DFT results

crystal, system, method, remark, "segregation energy from its most stable site in bulk Ru, mean per solute atom (negative if bound) [eV]"
chlorine as an impurity at the asymmetrical 70° (10 -6 -4 1)//(8 -6 -2 -9) boundary in h.c.p. ruthenium, "lowest-energy configuration from the search, coverage 1.99 nm⁻²", RPBE, not checked against measurements; the solute changed the boundary's structure, -3.16